{"formula": "orthorhombic Na2PbInBr5", "sg": "Cmc2_1", "xc": "r²SCAN+rVV10", "enthalpy of formation [eV atom⁻¹]": -1.24}
{"formula": "Ca3La2Ir3O14", "sg": "C2/m", "xc": "r2SCAN meta-GGA", "enthalpy of formation [eV atom⁻¹]": -2.22}